DFT results

InPtSi (Pnma)
functional: MACE-MPA-0 (machine-learned potential)
lowest zone-center optical phonon frequency (negative if imaginary): 43.59 1/cm

CdZn3S3Se (R3m)
functional: SevenNet-0 (machine-learned potential)
lowest zone-center optical phonon frequency (negative if imaginary): -69.34 1/cm

PtCu3Al6 (P3m1)
functional: SevenNet-0 (machine-learned potential)
lowest zone-center optical phonon frequency (negative if imaginary): 52.99 1/cm

Zr2FeCoNi2GaAl (Pmm2)
functional: SevenNet-0 (machine-learned potential)
lowest zone-center optical phonon frequency (negative if imaginary): 24.67 1/cm

Ti5Co4Pt (P4/mmm)
functional: EAM (force field)
remark: doubtful: it relaxed to a cell whose proportions differ from the given one's by over 8%
lowest zone-center optical phonon frequency (negative if imaginary): 58.04 1/cm

Mo2VReS8 (Imm2)
functional: PET-OMat-S+D3(BJ) (machine-learned potential)
lowest zone-center optical phonon frequency (negative if imaginary): 29.65 1/cm

Al4W2Mo3 (P-3m1)
functional: PET-OMAD-S (machine-learned potential)
lowest zone-center optical phonon frequency (negative if imaginary): -44.05 1/cm

In2GaSbN4 (Amm2)
functional: PBEsol
lowest zone-center optical phonon frequency (negative if imaginary): 59.57 1/cm

Ni2CrTaO6 (R3)
functional: PET-OMat-S (machine-learned potential)
lowest zone-center optical phonon frequency (negative if imaginary): 142.1 1/cm

Sr2TeI2 (P-3m1)
functional: rev-vdW-DF2
lowest zone-center optical phonon frequency (negative if imaginary): 44.96 1/cm
E_onset (α = 10 μm⁻¹): 3.243 eV
R at 589 nm: 16.73 %
index of refraction at 589 nm: 2.384
extinction coefficient k at 589 nm: 0.000
index of refraction at 193 nm: 1.754

Lu3In3Se2S4 (P1)
functional: PET-OMAD-S (machine-learned potential)
lowest zone-center optical phonon frequency (negative if imaginary): 18.33 1/cm

In6Te2Se3S (P3m1)
functional: SevenNet-0+D3(BJ) (machine-learned potential)
lowest zone-center optical phonon frequency (negative if imaginary): -31.18 1/cm

CsNbS2 (P-6m2)
functional: vdW-DF-C09
lowest zone-center optical phonon frequency (negative if imaginary): 77.95 1/cm

ordered Ga0.5Al0.5P (P3m1), +2% equibiaxial strain in (0001), other strain components zero
functional: PBEsol
lowest zone-center optical phonon frequency (negative if imaginary): 89.43 1/cm

TiGe (Cmmm), at the lattice parameters of TiSi
functional: r2SCAN
lowest zone-center optical phonon frequency (negative if imaginary): 122.9 1/cm

Sc3CuO (P4/mbm)
functional: MACE-MPA-0 (machine-learned potential)
lowest zone-center optical phonon frequency (negative if imaginary): 102.7 1/cm